Computed values

crystal, symmetry, case, theory, remark, electronic DOS in a window of about ±0.4 eV centered on the Fermi energy [states/eV per atom]
Mg2La3Ag, "C2/m, no. 12", "Hf atom occupying a La lattice site (Hf_La) (next to 4 Ag, 6 La and 4 Mg), 1/12 substitution", HSE, -, 0.840
CaCu2O3, Pmmn, "Pd substituting for Ca, 1 in 8", HSE03, "doubtful: the cells may differ in a second way, such as a distortion that only some of them made, so their differences needn't come from the stated change", 0.177
Ca3Zn, "Cmcm, no. 63", -, GGA-PBEsol, -, 1.090
HfW2TiO8, Imm2, "N substituting for O (site 1 of 4), 3.12% N", rev-vdW-DF2, "doubtful: the average over energy may be far from the value at the Fermi level itself, and can even change the other way", 0.408
SrSi2, "R-3m, no. 166", -, mBEEF, -, 0.133
AgCu3, "C2/m, no. 12", "Pd atom occupying a Cu lattice site (Pd_Cu) (next to 4 Ag and 8 Cu), 3.7% Pd substitution", r²SCAN, -, 0.288
PdNi3N, "Cm, no. 8", "neutral N vacancy defect (v_N) (4-fold site), calculated in a cell of 30 atoms", optPBE-vdW, "doubtful: the average over energy may be far from the value at the Fermi level itself, and can even change the other way", 1.326
HfZrTi2N4, R-3m, "Ta substituting for Hf, 1 in 4", HSE, -, 0.317